With SCAN, we obtain for neutral carbon at an interstitial site in orthorhombic AgRhMg3 (space group Cmcm, orthorhombic) (30-atom cell) a density of states within about 0.4 eV of the Fermi level of 0.377 states/eV per atom.
Calculations on the (100) surface of Sr2As (space group I4/mmm) (11.9 Å film) with PBEsol yield a work function of 2.5 eV.